Simulation summary

Sc2CrIr5B2 (P4/mbm)
functional: r²SCAN
mean Bader charge (Sc): 1.69 e
mean Bader charge (Cr): 1.02 e
mean Bader charge (Ir): -0.91 e
mean Bader charge (B): 0.07 e

ScTaFeRu (F-43m)
functional: r²SCAN
plasma frequency: 2.09 eV
rms Fermi velocity: 3.15 ×10⁵ m/s
resistivity times mean free path: 39.9 ×10⁻¹⁶ Ω m²